Calculated properties

amorphous Al2O3 with 7.2 OH groups/nm², surface O atom (bonded to 3 Al; accepting an H bond from O; 2.9 Å below the adsorbate-free surface's top heavy atom) beside intact adsorbed GaMe3, coverage 0.90 per nm² by r2SCAN+rVV10 (remark: one small patch, and a learned potential made the glass; the surface is metastable, as it has a lower form; a bond of the surface opens) => shortest bond length O-Al 1.78 Å, longest bond length O-Al 1.95 Å, hydrogen-bond length from H to its acceptor (accepted from O) 1.61 Å